compound  symmetry  method  hole mass (harmonic mean over directions) [m_e]
SnPt$_{3}$S$_{8}$  P-3m1  r2SCAN+D3(BJ)  1.923